Calculated properties

## bare non-crystalline InGaZnO$_{4}$, surface Ga atom (bonded to 3 O, and to W of the adsorbate; 1.8 Å below the adsorbate-free surface's top heavy atom) beside intact adsorbed W(CO)6, coverage 0.86 per nm²
PBEsol ΔSCF on r2SCAN+rVV10 geometries results
remark: its lab check passed, but had no case like this; one small patch, and a learned potential made the glass; its calibration, in a metal, may not carry over; a bond of the surface opens
Ga 2p3/2 binding energy (referenced to the vacuum level of the adsorbate-free surface, calibrated to one measured line): 1122.78 eV